formula & space group & theory & computed band gap [eV] \\
\hline
C9H12INO3 & P21 & HSE06 & 4.72 \\